Calculated properties

DFT (r2SCAN) run on Np1 O3 Sr1 [Imma] finished: cell volume per atom = 16.0 Å³ per atom
DFT (r2SCAN) run on Co3 Ni1 Ti4 [R-3m] finished: cell volume per atom = 13.4 Å³ per atom
r²SCAN+rVV10 run on Al1 Bi2 Br1 Se4 [C2/m] finished: cell volume per atom = 26.1 Å³ per atom
DFT (r2SCAN) run on Ge2 La1 Mn1 Ti1 [I-4m2] finished: cell volume per atom = 20.2 Å³ per atom
DFT (r2SCAN) run on Ag1 Cl6 Li1 Tc1 [P-31c] finished: cell volume per atom = 22.4 Å³ per atom
DFT (r2SCAN) run on Ga1 Mo6 Si1 [Pm-3] finished: cell volume per atom = 14.8 Å³ per atom
DFT (r2SCAN) run on Cu5 Ni4 [I4/mmm] finished: cell volume per atom = 10.9 Å³ per atom
r²SCAN+rVV10 run on K2 Np1 S4 Tl1 [P2/m] finished: cell volume per atom = 27.4 Å³ per atom